Calculated properties

Compound & Space group & System & Functional & Remark & Result \\
\hline
HfZrN₂ & P6̄m2 & - & PET-OMAD-S (machine-learned potential) & without LO-TO splitting & top optical phonon 635 cm-1 \\
Cd₂Cr₂O₅ & Ima2 & - & PBE+U & - & energy of formation -1.7 eV/atom \\
W2Re & Fmmm & - & r2SCAN & - & volume 16 Å³/atom \\
Fe₂Pd & P6̄m2 & - & PBEsol & - & largest spin moment on one atom 2.795 μB \\
MgZn₃S₂Te₂ & P3m1 & - & r2SCAN & - & mean electron mass 0.18 m_e \\
InAlPAs & Pmm2 & - & GW (G0W0 from PBE) & - & calculated smallest direct gap 1.569 eV \\
BAlAsSb & R3m & - & PBE & - & mean electron mass 0.34 m_e \\
BiSbTe3 & - & sheet, +0.75% uniaxial strain in its plane, at right angles to a shortest lattice vector & HSE06@PBE & - & calculated smallest direct gap 1.345 eV \\